DFT results

compound & space group & theory & calculated band gap E$_{g}$ [eV] \\
\hline
Co$_{2}$PtNi & Pmmm & vdW-DF-cx & 0.0 \\